Simulation summary

r2SCAN on HSE06 geometries predicts that hafnium substituting for aluminum complexed with beryllium substituting for aluminum (Hf<sub>Al</sub>–Be<sub>Al</sub>) in w-AlN (charge -1, spin 1/2, about C1 symmetry, nucleus: Al with 4 N at 1.87 to 1.90 Å, 3.35 Å from the atom with the most spin) (remark: the isotropic part lacks core polarization) has an isotropic hyperfine parameter a for ²⁷Al of 43.3 MHz and a ²⁷Al anisotropic hyperfine constant b (A∥ = a + 2b) of 2.05 MHz.

hybrid DFT (HSE06) gives zirconium substituting for aluminum complexed with hafnium substituting for aluminum (Zr<sub>Al</sub>–Hf<sub>Al</sub>) in alpha-Al<sub>2</sub>O<sub>3</sub> [R-3c, no. 167] (charge -1, spin 1/2, about C1 symmetry, nucleus: Al with 6 O at 1.82 to 1.99 Å, 3.23 Å from the atom with the most spin) (remark: the isotropic part lacks core polarization) an isotropic hyperfine parameter a for ²⁷Al of 18.4 MHz and a ²⁷Al anisotropic hyperfine constant b (A∥ = a + 2b) of 0.43 MHz.